P4/mmm NbIr(110) on P63mc ZnS(10-10) [4H polytype] / r2SCAN+rVV10 (remark: this method failed a lab check: work of separation) / work of separation per unit area 1.99 J/m^2
ZrTe2(0001) on K3As(10-10) / r2SCAN+rVV10 (remark: this method failed a lab check: work of separation) / work of separation per unit area 0.549 J/m^2
orthorhombic SrZrO3(101) on XeF2(101) / r2SCAN+rVV10 / work of separation per unit area 0.795 J/m^2 / shortest distance across the interface 2.04 Å / interfacial dipole -1.78 eV
RuS2(100) on ZrSe3(001) / r2SCAN+rVV10 / work of separation per unit area 0.383 J/m^2 / shortest distance across the interface 3.01 Å / interfacial dipole 0.290 eV
C2/c SrAl4O7(001) on I-43d Th3Sb4(110) / r2SCAN+rVV10 with HSE06 band edges / valence band discontinuity ΔEv (positive if higher in the film) -4.48 eV / conduction band discontinuity ΔEc (positive if higher in the film) 0.972 eV
monolayer WSSe (S side down) on Au(111) / r2SCAN+rVV10 / work of separation without relaxation 0.609 J/m^2 / vertical separation dz at the interface 2.85 Å / contact work function 5.25 eV / vacuum level with the sheet relative to that without it -1.29 eV
NbGa3(101) on CaPtO3(010) / r2SCAN+rVV10 with HSE06 band edges (remark: this method failed a lab check: a barrier's change between two metals on one substrate) / barrier height ΦBn 1.11 eV / barrier height ΦBp 2.00 eV
PdSe2(001) on Sr2Sn(001) / r2SCAN+rVV10 / work of separation per unit area 1.22 J/m^2 / shortest distance across the interface 2.63 Å / interfacial dipole 2.20 eV
Ge/ZnS0.25Se0.625Te0.125 on Ge(110) / HSE06+SOC / valence band discontinuity ΔEv (positive if higher in the first layer) 1.39 eV / calculated energy gap of the first layer 0.716 eV / calculated energy gap of the second layer 2.15 eV
P43212 ZnP2(001) on Ima2 Ca2Al2O5(010) / r2SCAN+rVV10 with HSE06 band edges / valence band discontinuity ΔEv (positive if higher in the film) 1.88 eV / conduction band discontinuity ΔEc (positive if higher in the film) -1.28 eV
SrGa2As2O7 (space group R32) / HSE06 hybrid DFT / calculated direct band gap 5.52 eV / calculated Eg^SOC 5.37 eV
La2Zr2O7(110) on rhombohedral LaAlO3(10-14) / r2SCAN+rVV10 with HSE06 band edges / valence band discontinuity ΔEv (positive if higher in the film) 0.0844 eV / conduction band discontinuity ΔEc (positive if higher in the film) 0.388 eV
trigonal Si3N4(10-10) on LaFeO3(100) / r2SCAN+rVV10 with HSE06 band edges / valence band discontinuity ΔEv (positive if higher in the film) 1.22 eV / conduction band discontinuity ΔEc (positive if higher in the film) 3.71 eV
Sr3MgO (space group Pm-3m, no. 221) / r2SCAN meta-GGA / mean atomic volume 29.9 Å^3/atom
Ni(100)–1L-WSi2N4 interface / r2SCAN+rVV10 / work of separation without relaxation 0.849 J/m^2 / vertical separation dz at the interface 2.12 Å / contact work function 5.06 eV / vacuum level with the sheet relative to that without it -1.85 eV
YN(100) on BaSnO3(110) / r2SCAN+rVV10 with HSE06 band edges / valence band discontinuity ΔEv (positive if higher in the film) 2.52 eV / conduction band discontinuity ΔEc (positive if higher in the film) 0.996 eV